Simulation summary

Formula, Symmetry, Theory, Volume [Å³ per atom]
rhombohedral Sc4AuAg2In, R-3m, DFT-HSE06, 21
Co6Pt2FeNi, Amm2, EAM (force field), 12
rhombohedral CaPd4In2Sn, R-3m, SOGGA, 18
tetragonal Mo3Fe2, P4/mmm, DFT-r2SCAN, 14